Simulation summary

crystal	space group	system	method	remark	result
Be<sub>3</sub>CoS<sub>4</sub>	Pmn2<sub>1</sub>	temperature: 300	r²SCAN	without scattering by spins	lattice thermal conductivity along the most conductive direction at 300 K (BTE, r2SCAN) 38.94 W m⁻¹ K⁻¹; r2SCAN-BTE orientationally averaged lattice thermal conductivity at 300 K in the isotopically pure limit 37.45 W m⁻¹ K⁻¹; aa component of the lattice thermal conductivity tensor at 300 K (BTE with r2SCAN force constants) 37.01 W m⁻¹ K⁻¹; lattice thermal conductivity along the b axis at 300 K (BTE, r2SCAN) 34.47 W m⁻¹ K⁻¹; lattice thermal conductivity along [001] at 300 K obtained by solving the BTE with r2SCAN force constants 38.94 W m⁻¹ K⁻¹
Cs<sub>4</sub>Al<sub>2</sub>O<sub>4</sub>(O<sub>2</sub>)	C2/m	-	r2SCAN0	without LO-TO splitting	maximum zone-center phonon frequency (no LO-TO splitting) 924 cm⁻¹
Ti<sub>2</sub>InP	P-6m2	-	r²SCAN	-	formation enthalpy -0.71 eV/atom
stibnite Sb<sub>2</sub>S<sub>3</sub>	-	(301) surface plane	r2SCAN+rVV10	-	specific surface energy 0.28 J/m^2
Ca<sub>3</sub>YO<sub>4</sub>	I4/mmm	-	r2SCAN, from the optical spectrum	-	conduction-electron plasma energy 4.11 eV
NbVO<sub>5</sub>	P2<sub>1</sub>/c	-	r2SCAN+U+rVV10	without LO-TO splitting	maximum zone-center phonon frequency (no LO-TO splitting) 1039 cm⁻¹
HfSn<sub>2</sub>S<sub>4</sub>	Pbam	(130) surface plane	r2SCAN+rVV10	perhaps lowered by a distortion	specific surface energy 0.23 J/m^2
DyHg	Pm-3m	-	r²SCAN	-	formation enthalpy -0.59 eV/atom